Simulation summary

Compound; Symmetry; Case; Theory; Remark; Result
amorphous In-Ga oxide (In:Ga = 1:1); -; "O atom (neighbours Ga at 1.98 Å (which has 5 O), In at 2.11 Å (5 O), In at 2.31 Å (5 O), In at 2.33 Å (4 O); 2.78 Å from the defect) at an O vacancy (charge +1; the missing O was bonded to 2 In and 1 Ga; nearest metals In at 2.0 Å, In at 3.0 Å, Ga at 3.1 Å, Ga at 3.2 Å and Ga at 3.3 Å)"; HSE06 on r2SCAN geometries; "not checked against measurements; a learned potential made the glass; this form is never the stable one in HSE06"; "isotropic hyperfine interaction constant of the ¹⁷O nucleus -76.6 MHz; ¹⁷O hyperfine coupling A_xx (smallest-magnitude principal value) -66.0 MHz; intermediate-magnitude principal component of the oxygen-17 hyperfine interaction -66.1 MHz; ¹⁷O HFC tensor principal value of greatest magnitude -97.9 MHz"
gas-phase reaction Y(dmap)3 → Y(dmap)2 + dmap; -; dmap: 1-dimethylamino-2-propoxo; a collision-limit estimate on r2SCAN-D4//PBE0-D3(BJ); "not checked against measurements; the functionals disagree widely"; "upper-limit estimate of log10(k_∞ / s⁻¹) at T = 200 °C -32.6; upper-limit estimate of log10(k_∞ / s⁻¹) at T = 300 °C -23.1; upper-limit estimate of log10(k_∞ / s⁻¹) at T = 400 °C -16.5"
gas-phase dissociation AuMe(PF3)⁺ → Au(PF3) + CH3⁺; -; -; ωB97M-V//ωB97X-D3(BJ); not checked against measurements; fragmentation energy at 0 K 4.08 eV
amorphous HfO2 with 6.7 F/nm²; -; reaction Hf* + 4 F* + 4 CH3OH(g) → Hf vacancy + Hf(OCH3)4(g) + 4 HF(g) at a top Hf atom (originally bonded to 5 F and 1 O), surface area of 1.19 nm² per cell; RPBE//r2SCAN+rVV10; "r2SCAN+rVV10 missed its lab check on which materials etch; one patch of a glass that a learned potential made; the surface is metastable, as it has a lower form"; energy of the overall reaction per atom removed 3.62 eV
bare W(110); -; inhibitor layer of (dimethylamino)trimethylsilane (bound by SiMe3(NMe2) → SiC5H14N* + ½ H2), 1.48 nm² cell; rev-vdW-DF2//r2SCAN+rVV10; "r2SCAN+rVV10 missed its lab check on layers' densities and losses; its electronic state is in doubt"; reaction energy per added molecule from 2 to 2.7 per nm² 0.09 eV
Ni6 cluster adsorbed on monolayer WSe2; -; minimum-energy configuration found, non-reacted with the surface; PBEsol; the same calculation in r2SCAN+rVV10 missed its lab check; "energy gain per atom on clustering of isolated adatoms (positive if clustering is favorable) 0.17 eV; E_f/atom, referenced to the bulk metal 1.90 eV; cohesive energy per atom of the adsorbed cluster, including its bonding to the surface, vs. free atoms (positive = bound) 3.56 eV"
the reaction PF2O* → PF2* + O* on Co(0001); -; -; r2SCAN+rVV10//rev-vdW-DF2; not checked against measurements; reaction energy relative to isolated adsorbed species, without coadsorbate interactions 0.42 eV
gaseous SiH2FI; -; name: fluoroiodosilane; ωB97M-V without VV10//ωB97X-D3(BJ); -; permanent dipole moment (PDM) 1.22 D
amorphous InGaZnO4; -; "O atom (bonded to 2 Ga and 2 Zn; 3.74 Å from the defect) at an O vacancy holding one H (charge +1; as H on metal; the missing O was bonded to 1 In, 1 Ga and 1 Zn; nearest metals Ga at 2.0 Å, In at 2.3 Å, Zn at 2.5 Å, Ga at 2.8 Å and Ga at 3.2 Å)"; HSE06 on r2SCAN geometries; "such values missed their lab check; a learned potential made the glass"; ¹⁷O quadrupole coupling constant (C_Q) -3.23 MHz
diamond cubic Si; Fd-3m; Al on Si's site next to a vacancy of Si, charge -2, spin 1/2, about C2h symmetry, nucleus: Si with 4 Si at 2.35 to 2.36 Å, 3.98 Å from the atom with the most spin, mean of 4 alike; HSE06; the isotropic part lacks core polarization; "isotropic part of the ²⁹Si hyperfine tensor -7.71 MHz; axial spin-dipolar term b of the ²⁹Si A-tensor (A∥ = a_iso + 2b) -2.39 MHz"
ion-pair dissociation of gaseous Ga(PH3) into Ga⁻ and PH3⁺ by electron impact; -; -; CCSD(T)//ωB97X-D3(BJ); "not checked against measurements; an atom's spin-orbit lowering may be too small"; thermochemical threshold E_th(0 K) 9.71 eV
bare C54-TiSi2(001); -; O atom (bonded to C and Al, and to Ti of the surface) of intact adsorbed AlMe2(OiPr), coverage 0.64 per nm²; r2SCAN on r2SCAN+rVV10 geometries; "the thin slab distorts; the surface is metastable, as it has a lower form; a bond of the surface opens"; "Bader atomic charge q(O) in the electronic ground state -1.35 e; Q_Bader of O (final state, incl. core-hole charge) -0.81 e; core-hole-induced increase in the adsorbate's Bader electron count (overestimates CT) 0.42"
ordered Hf0.5Zr0.5O2; Pc, no. 7; W atom occupying a Hf lattice site, alloy with ordered site occupancies, energetically preferred defect structure taken separately for each charge; r2SCAN; "the supercell may bias an open shell's anisotropy; not checked against measurements"; "lowest principal value of the defect elastic dipole, q = +1, Fermi energy at the valence-band maximum (expansion positive) -8.0 eV; intermediate principal double-force moment of the defect (elastic dipole, positive = expansive), charge +1, Fermi level at the top of the valence band -6.2 eV; most positive principal value of the elastic dipole tensor for charge state +1, Fermi level pinned at the VBM (positive for an expansive defect) -3.0 eV"
the reaction Ru(C2H5)Cp(CO)2* → Ru(C2H5)Cp(CO)* + CO* on Ru(0001); -; -; optB88-vdW//rev-vdW-DF2; the same calculation in rev-vdW-DF2 missed its lab check; "activation barrier relative to the adsorbed reactant 0.05 eV; energy of the activated complex relative to the reactant in the gas phase -2.59 eV"
cubic TiC; -; Re atom occupying a Ti lattice site; PBEsol; not checked against measurements; principal value of the isotropic elastic dipole tensor, P (positive = expansive) -2.1 eV
NbSi2; P6222, no. 180; randomly distributed substitutional Si on Nb sites, defect-to-lattice-site ratio 5.8:100, corresponding to 17% of the niobium positions; r2SCAN on PBEsol geometries; many defects may have changed form on relaxing; "approximate Nb share of the projected DOS at the Fermi level 73 %; approximate Si share of the projected DOS at the Fermi level 27 %"